Calculated properties

Q: What does LDA give for AgCN in R3m (remark: doubtful: it relaxed to a cell whose proportions differ from the given one's by over 8%)?
A: The computed band gap is 2.36 eV.